tetragonal MgAl2GeN4 in No. 121 by a fit to the RPA's screening (on r2SCAN's bands) -> inverse range of the screening 1.39 Å⁻¹
wurtz-stannite Cu2CdSiS4 by a fit to the RPA's screening (on r2SCAN's bands) -> inverse range of the screening 1.29 Å⁻¹